Calculations on RhAgAuZn3 in I4/mmm with PBEsol yield a formation energy of -0.26 eV atom⁻¹. With HSE06+D3(BJ), we obtain for a 2D sheet of zirconium tungstate in P-3m1 (number of layers: 1) (remark: doubtful: it includes the strain energy of another functional's geometry) a formation energy of -2.30 eV atom⁻¹. With HSE06, we obtain for ZrCrGe in P-62m (remark: doubtful: it includes the strain energy of another functional's geometry) a formation energy of -0.49 eV atom⁻¹. Calculations on Pt2Ag3 in I4/mmm with mBEEF (remark: doubtful: it includes the strain energy of another functional's geometry) yield a formation energy of 0.05 eV atom⁻¹. Calculations on ScPt2Zn in P63/mmc with HSE06 (remark: doubtful: it includes the strain energy of another functional's geometry) yield a formation energy of -1.06 eV atom⁻¹. With PET-OMAD-S (machine-learned potential), we obtain for a sheet of Mo2VS3Se3 in Cm (1 layer) (remark: doubtful: it includes the strain energy of another functional's geometry) a formation energy of -0.85 eV atom⁻¹. With r2SCAN, we obtain for Ti3Si5C8 in P3m1 a formation energy of -0.26 eV atom⁻¹. With r2SCAN+D3(BJ)-ATM, we obtain for GaAlAsSb in Pmm2 a formation energy of -0.36 eV atom⁻¹. Calculations on CsY2Br7 in Cmmm with mBEEF yield a formation energy of -2.19 eV atom⁻¹. With HSE06, we obtain for CdZn3Se2Te2 in Cm a formation energy of -0.70 eV atom⁻¹. Calculations on Tl6AsPO8 in P3 with HSE06 yield a formation energy of -1.37 eV atom⁻¹. Calculations on MnCuGa in P-62m with mBEEF (remark: doubtful: it includes the strain energy of another functional's geometry) yield a formation energy of -0.19 eV atom⁻¹. With r2SCAN+SOC, we obtain for Na6AsBi in P-6m2 (remark: doubtful: it includes the strain energy of another functional's geometry) a formation energy of -0.51 eV atom⁻¹. Calculations on RbIn4I5 in I4/m with HSE06 yield a formation energy of -0.80 eV atom⁻¹. With r2SCAN, we obtain for CsZnInCl6 in P312 a formation energy of -1.61 eV atom⁻¹. Calculations on MgCd4S3Te2 in I-4m2 with HSE06 yield a formation energy of -0.77 eV atom⁻¹.